Calculated properties

β-Al2TiO5 [Cmcm] by r2SCAN+rVV10 => average volume per atom 10.1 Å^3/atom
Li3Ni2In3 [R3m] by r2SCAN meta-GGA => average volume per atom 15.4 Å^3/atom